According to HSE06@PBE, rhombohedral BiInSe3 (R3m, rhombohedral) has a theoretical direct gap Eg,dir of 0.973 eV.

At the HSE06@PBE level, the orthorhombic GaAlP2 (100) surface (Pmn2_1, orthorhombic) (film thickness 3.8 Å) shows a conduction band minimum below the vacuum level of 3.51 eV.

According to DFT (LDA), substitutional iodine on the selenium site (ISe) (next to 3 Sn) in trigonal ZrSn3Se8 (P-3m1, trigonal) (doped with 6.25% iodine) (remark: doubtful) has a net spin magnetisation per cell of 0.003 Bohr magnetons and a maximum spin magnetic moment on a single atom of 0.001 Bohr magnetons.

According to HSE06@PBE, AlBP2 (R3m) has a theoretical electronic band gap of 1.31 eV.

According to DFT-PBE, the alpha-cristobalite silica (001) surface (P4_12_12, tetragonal) (film thickness 5.3 Å) has an avg. NN distance rNN of 1.587 Å and a minimum atomic pair distance r_min of 1.534 Å.

According to vdW-DF-cx, a 2D sheet of monoclinic VNbSe4 (P2/m, monoclinic) (2-layer-thick film) (remark: doubtful: the k-mesh, or the interpolation on it, may be too coarse) has a DOS within ~0.2 eV of EF of 0.531 states/eV per atom and a spin polarization P close to the Fermi level of 6.12 %.

At the PBE+D3(BJ) level, S substituting for Br in SiPBr (Ima2) (1 in 10) shows a lattice parameter along the a axis of 5.731 Å, a cell parameter along the b axis of 4.911 Å, a length of lattice vector c of 11.14 Å, an average nearest-neighbor distance at the 2-coordinate dopant site of 2.165 Å and a change in average atomic volume of -1.038 %.

At the DFT (LDA) level, the tetragonal AuZr2 (001) surface (I4/mmm, tetragonal) (film thickness 17.1 Å) shows an avg. NN distance rNN of 2.916 Å, a geometric slab thickness excluding atomic radii of 14.91 Å and a minimum atomic pair distance r_min of 2.907 Å.

According to DFT-PBEsol, triclinic ScInGeSiO7 (P1, triclinic) has a compression modulus of 144 GPa.

According to DFT (LDA), the (010) surface of orthorhombic ZrO2 (zirconia) (Pca2_1, orthorhombic) (film thickness 10.1 Å) has an ionization potential (IP) of 7.17 eV.

Experimentally, SnS2 (P-3m1) has an electron affinity of 4.16 eV (single crystal, 300 K, slight surface contamination, possible band bending, XPS and IPES). According to optB88-vdW, a 2D sheet of 2H-tin disulfide (P-3m1, trigonal) (2-layer-thick film) has a conduction band minimum below the vacuum level of 5.54 eV.

At the PET-MAD-S 1.6 (machine-learned potential) level, a neutral vacancy on the platinum sublattice (VPt) (site 1 of 2) in tetragonal Pt4CuAl10 (I4/mmm, tetragonal) (30-atom cell, chemical potentials of the pure elements) shows a formation energy E_f of 3.91 eV.

According to DFT-PBEsol, the trigonal TaNb2Ru9 (0001) surface (P-3m1, trigonal) (film thickness 20.0 Å) has a surface energy γ of 2.59 J/m2.

At the hybrid DFT (HSE06) level, a film with its surfaces parallel to the (10-11) planes of CaZn2Sb2 (thickness ≈ 14 Å, Sn substituted for the outermost Zn) shows a conduction band minimum below the vacuum level of 3.05 eV.

According to DFT-PBE, neutral tellurium on the antimony site (TeSb) in a sheet of Sb2Te3 (antimony telluride) (periodic cell with 35 atoms) (remark: doubtful) has a net spin magnetisation per cell of 0.498 Bohr magnetons and a maximum spin magnetic moment on a single atom of 0.074 Bohr magnetons.

At the DFT (LDA) level, the antifluorite sodium telluride (111) surface (film thickness 16.4 Å) shows an avg. NN distance rNN of 3.061 Å, a geometric slab thickness excluding atomic radii of 14.15 Å and a minimum atomic pair distance r_min of 3.028 Å.

According to DFT-PBEsol, the orthorhombic In2Al3P5 (100) surface (Imm2, orthorhombic) (film thickness 8.0 Å) has a conduction band minimum below the vacuum level of 4.16 eV.

According to DFT-PBEsol, substitutional nitrogen on the carbon site (NC) in CaC2-type lanthanum dicarbide (1 out of 16) has a DOS within ~0.4 eV of EF of 0.331 states/eV per atom.

At the PET-MAD-S 1.6 (machine-learned potential) level, the (11-20) surface of ZrTaNb2N4 (P3m1) (7.5 Å film) shows a surface energy γ of 2.63 J/m2.

According to vdW-DF-C09, orthorhombic HFeSe2 (Pnnm, orthorhombic) has a net spin moment of 0.25 μ_B/atom.

At the DFT-PBE level, the rock-salt indium monotelluride (001) surface (film thickness 15.7 Å) shows an avg. NN distance rNN of 3.103 Å, a geometric slab thickness excluding atomic radii of 13.13 Å and a minimum atomic pair distance r_min of 3.052 Å.

At the LAK level, WMoO6 (Pmc21) shows a hole effective mass (harmonic mean over directions) of 1.708 m_0.

According to PBE+D3(BJ), a 2D sheet of trigonal TiSeTe (P3m1, trigonal) (3-layer-thick film) has an avg. NN distance rNN of 2.608 Å, a vertical height h between the lowest and highest atoms of 15.80 Å and a mean layer spacing of 6.243 Å.

According to HSE06@PBE, the (11-20) surface of Ga2PAs (P3m1) (9.8 Å film) has an ionization potential (IP) of 5.60 eV.